Calculated properties

With hybrid DFT (HSE06), we obtain for Mg2TiO4 (No. 164) a theoretical band gap of 6.0 eV.